First-principles data

* rhombohedral Sr2IrPt (space group R3m): r²SCAN formation energy per atom -0.5 eV atom⁻¹
* FeRh2S4 (space group P-1): PET-OMat-S (machine-learned potential) formation energy per atom -0.4 eV atom⁻¹
* permingeatite (Cu3SbSe4): PBEsol formation energy per atom -0.2 eV atom⁻¹; vs expt.: formation enthalpy = -178.6 kJ/mol (298 K, EMF)
* orthorhombic Mn2CoSi3 (space group Cmmm): PET-OMat-S (machine-learned potential) (remark: not the ground state) formation energy per atom -0.3 eV atom⁻¹
* orthorhombic CoAlGe (space group Pnma): WC (remark: doubtful: it includes the strain energy of another functional's geometry) formation energy per atom -0.4 eV atom⁻¹
* Sc4Si5Ge3 (space group Cm): HSE06 formation energy per atom -0.5 eV atom⁻¹
* TiNi6Ga (space group P4/mmm): HSE06 (remark: doubtful: it includes the strain energy of another functional's geometry) formation energy per atom -0.4 eV atom⁻¹
* Ir7Ni5 (space group Pmm2): HSE06 (remark: doubtful: it includes the strain energy of another functional's geometry) formation energy per atom 0.1 eV atom⁻¹
* trigonal CaYAu2Sn2 (space group P-3m1): r²SCAN formation energy per atom -0.8 eV atom⁻¹
* rhombohedral YZnPSe (space group R-3m): rev-vdW-DF2 formation energy per atom -1.1 eV atom⁻¹
* tetragonal Al5N2P2As (space group I-4m2): r²SCAN formation energy per atom -0.8 eV atom⁻¹
* orthorhombic Hf2Zn3Si (space group Fmmm): HSE06 formation energy per atom -0.4 eV atom⁻¹